{"compound": "CaMg3C4N8", "space_group": "R-3m, no. 166", "method": "DFT (r2SCAN)", "volume [Å³/atom]": 11.7}
{"compound": "RuGe", "space_group": "Pm-3m, no. 221", "method": "DFT (PBEsol)", "remark": "without LO-TO splitting", "highest optical phonon frequency at Γ [cm-1]": 169}
{"compound": "W2CrFe", "space_group": "Fm-3m, no. 225", "method": "DFT (r2SCAN)", "theoretical density [g/cm³]": 14.46, "avg. NN distance rNN [Å]": 2.608, "lattice parameter a [Å]": 6.022, "average W-site bond length (8 nearest neighbors) [Å]": 2.608}
{"compound": "Na2BaSnCl6", "space_group": "R3, no. 146", "system": "at the lattice parameters of Na2SrSnCl6", "method": "DFT (r2SCAN)", "remark": "without LO-TO splitting", "highest optical phonon frequency at Γ [cm-1]": 218}
{"compound": "CdPb2SnTe4", "space_group": "P2/m, no. 10", "method": "TPSS", "remark": "doubtful: it includes the strain energy of another functional's geometry", "heat of formation [eV atom⁻¹]": -0.34}
{"compound": "Hf2TaRu", "space_group": "P4/mmm", "method": "HISS", "near-Fermi-level density of states (DOS, window half-width ≈ 0.2 eV) [states/eV per atom]": 0.683, "average Fermi velocity [10⁵ m/s]": 5.104}
{"compound": "PdPtF6", "space_group": "R-3, no. 148", "method": "DFT (r2SCAN)", "heat of formation [eV atom⁻¹]": -1.40}
{"compound": "W3SnS6Se2", "space_group": "P3m1", "method": "r²SCAN+D3(BJ)-ATM+SOC", "near-Fermi-level density of states (DOS, window half-width ≈ 0.4 eV) [states/eV per atom]": 0.059}